- K3RbCu2Sb2 (Pm): PBEsol density ρ 3.689 g/cm3, average nearest-neighbor distance ⟨dNN⟩ 3.019 Å, unit cell dimension a 6.400 Å, length of lattice vector b 6.199 Å, c lattice constant 6.802 Å, β (conventional cell) 107.0 deg